According to PET-MAD-S 1.6 (machine-learned potential), K3Ag3AsP [R3m, #160] has a K_0 of 26 GPa. At the rev-vdW-DF2 level, ScAlRh2 [Fm-3m, #225] shows a volume per atom of 14.8 Å^3/atom. At the DFT-r2SCAN level, BaLaZn2Sn2 [P-3m1, #164] shows an E_f of -0.69 eV per atom. At the DFT-r2SCAN level, PbZn3S4 [P-43m, #215] shows a volume per atom of 23.1 Å^3/atom. According to DFT (LDA), hexagonal HgO ([0001] axis strained uniaxially by +1.6%) has a calculated minimum direct band gap of 1.251 eV. At the DFT-PBEsol level, Y3Zn [P4/mmm, #123] shows a volume per atom of 26.5 Å^3/atom. At the DFT-PBEsol level, LaIrPt [Imma, #74] shows a lattice parameter a of 5.402 Å, a lattice constant b of 5.451 Å, a unit-cell parameter c of 7.701 Å, a ρ of 15.41 g cm⁻³ and an average nearest-neighbor distance ⟨d_NN⟩ of 2.866 Å. At the PBEsol+DMFT level, SrFe2SiP [I4mm, #107] (lattice fixed to that of CaFe2SiP) shows a calculated E_gap of 0.00 eV. According to DFT-PBEsol, Sc2InAlN4 [R-3m, #166] (ε_biax = +1.5% in the (0001) plane) has a min. optical phonon freq. at Γ (imag. as negative) of 115.8 cm⁻¹, an average lattice thermal conductivity at room temperature of 6.788 W/m-K, a lattice thermal conductivity κ_⊥ (normal to c) at room temperature of 7.700 W/m-K, a lattice contribution to the c-axis thermal conductivity at room temperature of 4.963 W/m-K and an average lattice thermal conductivity of the isotopically pure crystal at room temperature of 6.791 W/m-K. At the r2SCAN+D3(BJ) level, orthorhombic SiS2 [Ibam, #72] shows a min. optical phonon freq. at Γ (imag. as negative) of 82.39 cm⁻¹. According to DFT-HSE06, Ag7Cu [Fmmm] has an E_f of 0.03 eV per atom. According to DFT-HSE06, PtAuAgZn [P4mm, #99] has a min. optical phonon freq. at Γ (imag. as negative) of 60.68 cm⁻¹. According to MS0, HgGa4P4Se [R3m] has an E_f of -0.37 eV per atom. At the DFT-PBEsol level, GaAl2N3 [I4/mmm, #139] (at 10 gigapascals) shows a volume per atom of 8.4 Å^3/atom. At the DFT-r2SCAN level, MgCd2ZnTe4 [R3m, #160] (remark: without LO-TO splitting) shows a highest phonon wavenumber at q = 0 (without LO–TO splitting) of 268 cm⁻¹. According to MACE-MPA-0 (machine-learned potential), Ti4PAsBiSb [P2/m, #10] has a volume per atom of 19.1 Å^3/atom.